{"compound": "Pt(111)/wz-Al0.67Sc0.33N(0001)/Pt(111) heterostructure under short-circuit conditions", "system": "8 cation planes thick, ordered alloy with zigzag chains of the rarer cation, fcc Pt strained to fit the film, single domain, with 1 N added for each outermost cation at its top interface, polarized toward the top interface", "method": "r2SCAN+rVV10", "remark": "not checked against measurements", "Φ_n(top interface) − Φ_n(stoichiometric top interface) [eV]": -0.47}